DFT results

formula  case  theory  minimum WBI of the Pt–O bonds to the ligand's carboxyl donor atoms  maximum Pt–O(carboxyl) Wiberg bond index (WBI)  Wiberg bond index between platinum and the aqua ligand
neutral complex [Pt(C2O4)(H2O)2] in water  square planar, singlet, ligand bound by 2 carboxyl O; ligand, in any protonation state: oxalate  ωB97M-V/SMD//B3LYP-D4 with no outer waters  0.44  0.45  0.32